{"formula": "orthorhombic K2SO4", "xc": "AM05", "isotropic shear modulus [GPa]": 12.1, "isotropic Young's modulus [GPa]": 31.1, "isotropic Poisson's ratio": 0.291, "elastic constant C11 [GPa]": 45.1, "elastic constant C12 [GPa]": 16.4, "elastic constant C13 [GPa]": 15.1, "measured": "shear modulus 17.4 GPa, Young's modulus 44.1 GPa, Poisson's ratio 0.27"}